DFT results

Compound, Symmetry, Method, K0 [GPa]
triclinic Sr₂Ga₂Si₂PN₅, No. 1, MACE-MPA-0+D3(BJ) (machine-learned potential), 107
monoclinic Mg₂Y₂Cu₂AsP₃, No. 8, PBEsol, 83
rhombohedral sodium tin phosphide NaSnP, No. 160, PBEsol, 32
hexagonal barium calcium arsenide BaCaAs₂, No. 187, PET-OMAD-S (machine-learned potential), 40